BiTiScLaO₆ (Pm); GGA-PBEsol; lattice parameter a: 5.183 Å; b: 3.512 Å; lattice constant c: 7.703 Å; theoretical density: 6.356 g/cm3; mean nearest-neighbor separation: 1.995 Å; β (conventional cell): 90.19 deg
carborundum (SiC) (P3m1); r²SCAN; DOS near EF (about ±0.2 eV): 0.243 states/eV per atom
NaBH8O7 (P-1); HSE06@PBE; calculated bandgap: 6.3 eV
ordered Si₀.₅Sn₀.₅ (P6₃mc), -0.5% biaxial strain in the (0001) plane; LDA; strain energy per atom: 0.655 meV per atom; mean biaxial stress (tension positive): -0.791 GPa